Computed values

| crystal | space group | system | method | result |
|---|---|---|---|---|
| tetragonal Sr$_{3}$Sc$_{2}$O$_{5}$Te | P4/mmm | - | HSE06 | average volume per atom 17.4 A^3/atom |
| orthorhombic ordered Cd$_{0.5}$Hg$_{0.5}$Se | Imma | - | r2SCAN | ΔH$_{f}$ -0.39 eV per atom |
| cubic Ba$_{2}$UNiO$_{6}$ | Fm$\bar{3}$m | - | HSE06 | magnetic moment 0.20 μB/atom |
| tetragonal Co$_{9}$B$_{2}$Ge$_{4}$ | I$\bar{4}$2m | +3% axial strain in the [001] direction | r2SCAN | density of states within about 0.4 eV of the Fermi energy 0.619 states/eV per atom; spin polarization around the Fermi energy -33.01 %; highest spin magnetic moment among all atomic sites 0.954 Bohr magnetons; E$_{strain}$ 6.802 meV/atom; σ$_{uniaxial}$ (tensile > 0) 6.343 GPa |
| CGeSi3 | C2/m | - | PBEsol | ΔH$_{f}$ 0.32 eV per atom |
| TaCo4Al5 | P4/mmm | +1% biaxial strain in the (001) plane | r2SCAN | density of states within about 0.2 eV of the Fermi energy 0.443 states/eV per atom; E$_{strain}$ 2.700 meV/atom; average in-plane stress (tensile positive) 3.318 GPa |
| orthorhombic tin(II) bromide (SnBr$_{2}$) | Pnma | -1.5% axial strain in the [001] direction | r²SCAN+rVV10 | E$_{strain}$ 0.281 meV/atom; σ$_{uniaxial}$ (tensile > 0) -0.185 GPa |
| Zn4AlGaO7 | P63/mmc | - | MACE-MPA-0+D3(BJ) (machine-learned potential) | elastic stiffness constant C$_{44}$ 48.66 GPa; Voigt-Reuss-Hill Poisson ratio ν$_{VRH}$ 0.367; polycrystalline longitudinal sound velocity 6.479 km s⁻¹; shear sound speed (polycrystalline) 2.970 km s⁻¹; Debye temperature from elastic wave velocities 444.7 K |